First-principles data

| Crystal | Symmetry | Functional | Result |
|---|---|---|---|
| CaAg4Sn12 | Im-3, No. 204 | r2SCAN meta-GGA | 4d-projected electron count per Ag site in the occupied bands 9.7; occupied Ag 4d band center relative to the Fermi level -5.66 eV; 5s-projected electron count per Sn site in the occupied bands 1.6; occupied Sn 5s band center relative to the Fermi level -7.06 eV; 5p-projected electron count per Sn site in the occupied bands 2.6; occupied Sn 5p band center relative to the Fermi level -2.73 eV |
| Tl2PaPuS4 | P2/m, No. 10 | r²SCAN+rVV10 | N(EF) 0.30 per eV per atom |
| Ag2PoAt | P-1, No. 2 | r²SCAN+rVV10 | N(EF) 0.057 per eV per atom |
| C9H8MgN2O6 | Cc, No. 9 | r²SCAN+rVV10 | formation energy from the elements -0.72 eV/atom |